With HSE06, we obtain for the Ta_C defect in 4H-SiC (4H polytype, quasi-cubic (k) C site, charge +1, Ta relaxed off the site) (remark: from a small supercell, whose images affect the defect strongly) a distance from Ta to Si (the 4th nearest Si among the neighbors of Ta and of its starting site) of 2.66 Å and a stretching force constant between Ta and Si (the 4th nearest Si among the neighbors of Ta and of its starting site) of 6.1 eV/Å².